Simulation summary

According to r2SCAN+rVV10 shifted to the HSE06 gap, Rb₂ZrS₃ (Cmcm, no. 63) has a refractive index at long wavelengths of 2.10, an electronic permittivity of 4.39, a refractive index at 589 nm of 2.23, a birefringence at long wavelengths of 0.136, a birefringence at 589 nm of 0.255 and an onset of direct absorption at 1 per μm of 2.64 eV.
According to r2SCAN+U, Fe₃B₇O₁₃F boracite has a mean Bader charge (Fe) of 1.54 e, a mean Bader charge (B) of 2.44 e, a mean Bader charge (O) of -1.60 e and a mean Bader charge (F) of -0.83 e.
At the HSE06 level, Cs₂Li₂SrBr₆ (C2/m, no. 12) shows a theoretical band gap of 5.50 eV.
At the r2SCAN level, Sc3CoAl3Si2 (P-62m) shows a nearest neighbours (Co–Al) of 2.51 Å, a nearest neighbours (Al–Si) of 2.57 Å and a nearest neighbours (Sc–Co) of 2.66 Å.
At the r2SCAN+rVV10 shifted to the HSE06 gap level, CaCl₂·2H₂O (Pbcn, no. 60) shows a refractive index at 589 nm (along a) of 1.60, a refractive index at 589 nm (along b) of 1.61 and a refractive index at 589 nm (along c) of 1.61.
At the r2SCAN+U level, Na₂FeIrO₆ (Cm, no. 8) shows an elastic constant (C44) of 44.7 GPa, an elastic constant (C55) of 84.7 GPa, an elastic constant (C66) of 58.1 GPa, an elastic constant (C15) of 4.2 GPa, an elastic constant (C25) of -18.0 GPa and an elastic constant (C35) of -13.1 GPa.
According to r2SCAN, La₃Ir₃Zn₂ (Cmcm, no. 63) has a mean Bader basin volume (La) of 22.4 Å³, a mean Bader basin volume (Ir) of 26.4 Å³ and a mean Bader basin volume (Zn) of 14.9 Å³.
According to r2SCAN, Y₃Ag₄Ge₄ (Immm, no. 71) has a reflectance (450 nm) of 49 %, a reflectance (550 nm) of 47 %, a reflectance (633 nm) of 47 % and a reflectance (650 nm) of 48 %.
At the r2SCAN level, Sc3MgAg2 (P4/mmm) shows a field gradient Vzz (Mg) of 0.11 ×10²¹ V/m², a field gradient's asymmetry (Mg) of 0.00, a quadrupole coupling size (Mg) of 0.521 MHz, a highest NQR line (Mg) of 0.156 MHz, a field gradient Vzz (Ag) of -1.22 ×10²¹ V/m² and a field gradient's asymmetry (Ag) of 0.00.
According to r2SCAN+U, CaAg2CrF8 (P2/m) has a bulk over shear modulus of 2.14, a longitudinal sound speed of 3.35 km/s, a transverse sound speed of 1.80 km/s, a mean sound speed of 2.01 km/s, a Debye temperature of 247 K and a minimum lattice thermal conductivity of 0.66 W/(m K).
At the r2SCAN level, Sr₂Pd₃AgZn₄ (P-4m2, no. 115) shows an elastic constant (C11) of 107 GPa, an elastic constant (C12) of 42.3 GPa, an elastic constant (C13) of 73.5 GPa, an elastic constant (C33) of 99.6 GPa, an elastic constant (C44) of 25.8 GPa and an elastic constant (C66) of 10.3 GPa.
At the r2SCAN+U level, Hg₂PuF₄ (C2/m, no. 12) shows a sizes of spin moments (with spin-orbit coupling, Pu) of 3.75 μB and a net spin moment (with spin-orbit coupling) of 4.37 μB per formula unit.
According to GW (G0W0@r2SCAN), AgZn₂GaSe₄ (I-42m, no. 121) has a theoretical band gap of 1.99 eV.
According to r2SCAN, Ca₂InGe (Amm2, no. 38) has an elastic constant (C11) of 96.2 GPa, an elastic constant (C12) of 21.2 GPa, an elastic constant (C13) of 24.4 GPa, an elastic constant (C22) of 77.8 GPa, an elastic constant (C23) of 17.0 GPa and an elastic constant (C33) of 93.0 GPa.
At the r2SCAN level, TaZn₅ (Cmmm, no. 65) shows a field gradient Vzz (Ta) of 4.15 ×10²¹ V/m², a field gradient's asymmetry (Ta) of 0.85, a quadrupole coupling size (Ta) of 318 MHz and a highest NQR line (Ta) of 62.8 MHz.
At the r2SCAN level, CeIrGeH (P-6m2, no. 187) shows a states at the Fermi level per eV per atom of its element (Ce 5d) of 0.45, a states at the Fermi level per eV per atom of its element (Ce 4f) of 1.47, a states at the Fermi level per eV per atom of its element (Ir 5d) of 0.36, a states at the Fermi level per eV per atom of its element (Ge 4s) of 0.015, a states at the Fermi level per eV per atom of its element (Ge 4p) of 0.46 and a states at the Fermi level per eV per atom of its element (H 1s) of 0.046.